In5P3Sb2 (space group Imm2), (100) surface, 6.5 Å film; DFT-PBEsol; surface energy 0.6 J/m²
germanium telluride, (112̄0) slab, around 8 angstroms thick, outermost germanium swapped out for lead; r2SCAN+rVV10; electron affinity 3.6 eV
PbBr2 (space group Cmce), sheet, 1 layer; DFT (LDA); electron affinity 4.6 eV
sodium scandium silver oxide (NaSc₂AgO₄) (space group C2/m); DFT-PBEsol; mean electron effective mass 0.48 electron masses